* Hf2Pt9Sc in P4/mmm, tetragonal: HISS DOS within ~0.4 eV of EF 0.270 states/eV per atom